Calculated properties

Crystal; Symmetry; System; Functional; Result
ordered Sn0.6Ge0.4; Cm; sheared by +1.2% between the [100] and [010] axes; GFN1-xTB (tight binding); "energy relative to the unstrained cell -1.080 meV/atom; shear stress 0.174 GPa"
SC16 gallium arsenide; -; -3% strain applied along the [111] axis; CAM-B3LYP; "energy relative to the unstrained cell 9.211 meV/atom; uniaxial stress, positive in tension -4.583 GPa"
NaSrSb (sodium strontium antimonide); P63/mmc; +1% [1-100] uniaxial strain, lateral dimensions fixed; PET-MAD-S 1.6 (machine-learned potential); "energy relative to the unstrained cell 0.444 meV/atom; uniaxial stress, positive in tension 0.421 GPa"
intermetallic CoPt3; Pm-3m; -0.75% strain applied along the [110] axis; MACE-MPA-0 (machine-learned potential); "energy relative to the unstrained cell 0.722 meV/atom; uniaxial stress, positive in tension -2.139 GPa"
inverse Heusler Fe2CoGe; -; +2% strain applied along the [001] axis; PET-OMat-S (machine-learned potential); "energy relative to the unstrained cell 1.861 meV/atom; uniaxial stress, positive in tension 2.513 GPa"
pyrochlore indium germanate; -; +1.2% strain applied along the [110] axis; PET-OMat-S (machine-learned potential); "energy relative to the unstrained cell 0.854 meV/atom; uniaxial stress, positive in tension 2.055 GPa"
CeNF; R-3m; sheared by +5.4% between the [1-100] and [0001] axes; DFT (PBEsol); "energy relative to the unstrained cell 8.813 meV/atom; shear stress 3.700 GPa"
FeNi5; P4/mmm; +3% biaxial strain in the (001) plane, other dimensions held; EAM (force field); "energy relative to the unstrained cell 24.66 meV/atom; mean in-plane stress, positive in tension 11.29 GPa"